Calculated properties

Q: What does HISS+SOC give for a Ba2 Ca1 O6 Se1(110) slab [#225] (5.8 Å thick layer) (remark: doubtful: it includes the strain energy of another functional's geometry)?
A: The γ$_{surf}$ is 1.3 J/m2.

Q: What does PBEsol give for an As1 Rh1 Sc1(001) slab [#62] (3.7 Å thick layer)?
A: The γ$_{surf}$ is 1.7 J/m2.

Task: estimate the r2SCAN result for an ordered AlAs$_{0.5}$Sb$_{0.5}$(11-20) slab [#156] (10.4 Å thick layer).
Answer: γ$_{surf}$ 0.6 J/m2

Q: What does HSE06 give for a Cl2 Cs1 Cu2 I1(100) slab [#11] (7.1 Å thick layer)?
A: The γ$_{surf}$ is 0.1 J/m2.

Q: What does PBEsol give for a Bi1 Ca2 Cd1 Sb1(100) slab [#36] (9.3 Å thick layer)?
A: The γ$_{surf}$ is 0.8 J/m2.

Q: What does PET-OMat-S (machine-learned potential) give for the (001) surface of pyrite-type FeTe2 [Pa-3] (6.2 Å film)?
A: The γ$_{surf}$ is 0.6 J/m2.

Q: What does BEEF-vdW give for a Cr1 La2 O6(001) slab [#15] (4.0 Å thick layer) (remark: doubtful: it includes the strain energy of another functional's geometry)?
A: The γ$_{surf}$ is 0.7 J/m2.

Task: estimate the HSE06 result for an ordered Ti$_{2}$Ge$_{0.5}$Si$_{0.5}$(101) slab [#124] (9.6 Å thick layer) (remark: doubtful: it includes the strain energy of another functional's geometry).
Answer: γ$_{surf}$ 2.2 J/m2

Q: What does HISS give for the (001) surface of Ni4Al [I4/m] (7.1 Å film) (remark: doubtful: it includes the strain energy of another functional's geometry)?
A: The γ$_{surf}$ is 2.4 J/m2.

Task: estimate the r2SCAN result for a Ge2 Hf1 Ta2(100) slab [#127] (3.5 Å thick layer).
Answer: γ$_{surf}$ 2.4 J/m2

Task: estimate the r2SCAN+SOC result for the (11-20) surface of BaPdGe2 [R-3m] (6.4 Å film) (remark: doubtful: it includes the strain energy of another functional's geometry).
Answer: γ$_{surf}$ 0.7 J/m2

Task: estimate the PBEsol result for a Ba1 Co1 Si2(100) slab [#59] (7.7 Å thick layer).
Answer: γ$_{surf}$ 1.2 J/m2

Task: estimate the HSE06 result for a Ba1 Pt4 Si4(100) slab [#87] (4.2 Å thick layer) (remark: doubtful: it includes the strain energy of another functional's geometry).
Answer: γ$_{surf}$ 1.2 J/m2

Q: What does r2SCAN give for the (11-20) surface of MgTlO6I [P312] (5.2 Å film)?
A: The γ$_{surf}$ is 1.1 J/m2.

Q: What does optPBE-vdW give for a Ge3 Pd2(100) slab [#62] (8.4 Å thick layer) (remark: doubtful: it includes the strain energy of another functional's geometry)?
A: The γ$_{surf}$ is 1.3 J/m2.

Q: What does r2SCAN give for a Cr1 Rb1 Se2(11-20) slab [#166] (7.6 Å thick layer)?
A: The γ$_{surf}$ is 0.5 J/m2.

Q: What does HISS give for a Si1 Ti5(100) slab [#65] (7.8 Å thick layer) (remark: doubtful: it includes the strain energy of another functional's geometry)?
A: The γ$_{surf}$ is 1.9 J/m2.

Task: estimate the r2SCAN+SOC result for an Ag2 Al2 Cu1(010) slab [#44] (7.5 Å thick layer) (remark: doubtful: it includes the strain energy of another functional's geometry).
Answer: γ$_{surf}$ 1.3 J/m2

Q: What does r2SCAN+SOC give for the (100) surface of Ga2AlN2P [Imm2] (6.8 Å film) (remark: doubtful: it includes the strain energy of another functional's geometry)?
A: The γ$_{surf}$ is 1.1 J/m2.

Q: What does HSE06 give for an ordered ZrIn$_{0.5}$Al$_{0.5}$(100) slab [#139] (6.5 Å thick layer) (remark: doubtful: it includes the strain energy of another functional's geometry)?
A: The γ$_{surf}$ is 1.5 J/m2.

Task: estimate the r2SCAN result for a wolframite-type indium vanadate(001) slab (4.9 Å thick layer).
Answer: γ$_{surf}$ 0.8 J/m2

Task: estimate the PET-MAD-S 1.6 (machine-learned potential) result for an ordered Ga$_{0.6}$Al$_{0.4}$P$_{0.8}$Sb$_{0.2}$(010) slab [#44] (7.9 Å thick layer).
Answer: γ$_{surf}$ 0.8 J/m2

Task: estimate the PBEsol result for a Co2 Cu1 Zr2(101) slab [#127] (12.2 Å thick layer).
Answer: γ$_{surf}$ 2.0 J/m2

Task: estimate the r2SCAN result for a Fe1 Ni1 Si2 Zr1(100) slab [#119] (5.6 Å thick layer) (remark: doubtful).
Answer: γ$_{surf}$ 2.4 J/m2

Q: What does r2SCAN give for a Co3 Ni8(100) slab [#12] (3.8 Å thick layer)?
A: The γ$_{surf}$ is 2.7 J/m2.

Q: What does r2SCAN give for a Sb2 Ti5 Zn1(101) slab [#140] (11.4 Å thick layer)?
A: The γ$_{surf}$ is 1.6 J/m2.

Task: estimate the BLYP result for a Fe2 Mn1 Ni3(110) slab [#38] (6.1 Å thick layer) (remark: doubtful: it includes the strain energy of another functional's geometry).
Answer: γ$_{surf}$ 1.9 J/m2

Task: estimate the HISS result for a Ca1 Ge2 Ir1 Mn1(100) slab [#119] (8.0 Å thick layer) (remark: doubtful: it includes the strain energy of another functional's geometry).
Answer: γ$_{surf}$ 1.2 J/m2

Q: What does r2SCAN give for a Nb3 Ru5 Ti2(100) slab [#12] (6.5 Å thick layer)?
A: The γ$_{surf}$ is 2.6 J/m2.

Q: What does r2SCAN give for a F6 Mn1 Sr1(11-20) slab [#166] (3.6 Å thick layer)?
A: The γ$_{surf}$ is 0.3 J/m2.

Q: What does SCAN+rVV10 give for a Bi1 Ca1 Cl1 O2(001) slab [#11] (14.9 Å thick layer) (remark: doubtful: it includes the strain energy of another functional's geometry)?
A: The γ$_{surf}$ is 0.9 J/m2.

Task: estimate the SevenNet-0+D3(BJ) (machine-learned potential) result for the (110) surface of Cs3CoH6 [Fm-3m] (9.3 Å film).
Answer: γ$_{surf}$ 0.3 J/m2